Computed values

formula  case  functional  remark  core-level Co 2p3/2 binding energy (from the Fermi level, calibrated to one measured line) [eV]
bare Co(0001)  surface Co atom (bonded to 9 Co, and to C and S of the adsorbate; 0.3 Å above the adsorbate-free surface's top heavy atom) beside reacted thiophene (rearranged), coverage 1.19 per nm²  PBEsol ΔSCF on r2SCAN+rVV10 geometries  its lab check passed, but had no case like this; its calibration, in a metal, may not carry over; other products may be lower; about the mean of a spin-split line  778.38